Calculated properties

r2SCAN+rVV10 run on bare (111)-oriented iridium surface, surface Ir atom (bonded to 9 Ir, and to C of the adsorbate; 0.1 Å above the adsorbate-free surface's top heavy atom; one of 2 alike) beside the adsorbed product of the step Ru(EtCp)2 → C14H17Ru* + H* (Ru(EtCp)2 dissociates at a C-H bond of an ethyl's CH3), adsorbed at a surface density of 0.98 × 10¹⁴ per cm² (remark: the product may have lower forms) finished: shortest Ir–Ir bond = 2.70 Å, max. Ir-Ir bond distance = 2.77 Å, Ir–C bond length to the adsorbate = 2.12 Å